r2SCAN meta-GGA run on GaYLi2Te4 (I-4, no. 82) finished: mass per unit volume = 4.206 g/cm³, nearest-neighbor distance averaged over all atoms = 2.720 Å, a = 6.497 Å, lattice parameter c = 12.78 Å, ⟨d⟩ from the Y site to its 4 NNs = 2.951 Å
rev-vdW-DF2 run on Ga3ZnZr2 (R-3m, no. 166) finished: calculated band-gap energy = 0.00 eV
HSE06 hybrid DFT run on In3As2S (P-3m1, no. 164) finished: lowest optical phonon frequency at Γ (imaginary shown as negative) = 45.21 cm⁻¹
DFT (PBEsol) run on In3PtRh2Mg3 (P-62m, no. 189) (remark: without LO-TO splitting) finished: highest phonon wavenumber at q = 0 (without LO–TO splitting) = 315 cm⁻¹
r2SCAN meta-GGA run on AgHg2GaTe4 (I-42m), +2.4% biaxial strain in the (001) plane, other dimensions held finished: nearest-neighbor distance averaged over all atoms = 2.754 Å, shortest bond length from Te to its first coordination sphere = 2.681 Å, largest Te–ligand distance in the first coordination shell = 2.885 Å
DFT (PBEsol) run on KZn2BO3Cl2 (R32), +0.75% biaxial strain in the (0001) plane finished: volume per atom = 20.6 Å^3/atom
HSE06 hybrid DFT run on In3AlAs2Bi2 (P3m1, no. 156) finished: bulk modulus = 47 GPa
r2SCAN meta-GGA run on Ta2P (P-62m, no. 189) finished: D(E) averaged from about 0.2 eV below to about 0.2 eV above EF = 0.465 states/eV per atom
SevenNet-0 (machine-learned potential) run on V2CGe (R3m) finished: ΔHf = -0.54 eV atom⁻¹
DFT (PBEsol) run on MoNb (Imma, no. 74) (remark: without LO-TO splitting) finished: highest phonon wavenumber at q = 0 (without LO–TO splitting) = 257 cm⁻¹
TM run on BiLa2Sb2 (Immm, no. 71) finished: D(E) averaged from about 0.2 eV below to about 0.2 eV above EF = 0.562 states/eV per atom
PET-OMAD-S (machine-learned potential) run on InBNP (R3m, no. 160), at 15 GPa finished: lowest optical phonon frequency at Γ (imaginary shown as negative) = 126.8 cm⁻¹, directionally averaged lattice thermal conductivity κL at 300 K = 92.42 W/(m K), phonon thermal conductivity perpendicular to the c-axis at 300 K = 106.6 W/(m K), c-axis lattice thermal conductivity at 300 K = 64.11 W/(m K), κl,avg (300 K, no isotope scattering) = 94.35 W/(m K)